DFT results

Al-site Cu ($\mathrm{Cu_{Al}}$) in sapphire (Al$_{2}$O$_{3}$) (charge -1, spin 1/2, about C1 symmetry, nucleus: Al with 6 O at 1.84 to 1.98 Å, 3.54 Å from the atom with the most spin) was studied in PBEsol on HSE06 geometries (remark: the isotropic part lacks core polarization), where its isotropic ²⁷Al hyperfine coupling a equals 3.82 MHz and its axial ²⁷Al hyperfine coupling b (A∥ = a + 2b) equals 0.93 MHz.